Calculated properties

Q: What does TASK give for H_i near the SiO2/GaN interface, both polar faces of GaN (within GaN at 1.2 Å from interface 1, formed by its Ga face (0001) and SiO2, bonding changes from 1 N at charge +1 to 1 Ga at charge -1) (remark: one site in one model; its depth differs with its charge; the same calculation in HSE06 missed its lab check)?
A: The +1/-1 trap level above the GaN valence band edge is 1.14 eV.